Simulation summary

At the r²SCAN+rVV10 level, the reaction Ge-H* + BCl3 → Ge-Cl* + BHCl2 (ligand's swap with surface hydrogen) on H-covered Ge(100)-(2×1) at 1 ML (one H per dimer atom) (slab model with a 1.28 nm² lateral cell) shows a d(Ge–Cl) at the TS (bond formed) of 2.80 Å, a d(B–H) at the TS (bond formed) of 1.26 Å, a transition-state interatomic distance of the Ge–H bond broken in the reaction of 1.87 Å, a transition-state interatomic distance of the B–Cl bond broken in the reaction of 1.89 Å and a νi(TS), lower bound of 141 cm-1.